Computed values

Hf$_6$RhPb$_2$ in P$\bar{6}$2m, No. 189, -1% uniaxial strain along [0001]; DFT (r2SCAN); lattice constant a 8.035 Å; lattice constant c 3.455 Å; crystal density 13.65 g/cm^3; nearest-neighbor distance averaged over all atoms 2.852 Å; smallest first-neighbour distance of hafnium 2.637 Å; d$_{max}$ from Hf to its first coordination shell 3.455 Å
Co$_2$S in Cmcm, No. 63; r2SCAN+D3(BJ); lattice constant a 3.361 Å; b lattice parameter 13.71 Å; lattice constant c 3.520 Å; crystal density 6.138 g/cm^3; nearest-neighbor distance averaged over all atoms 2.148 Å; smallest first-neighbour distance of sulfur 2.141 Å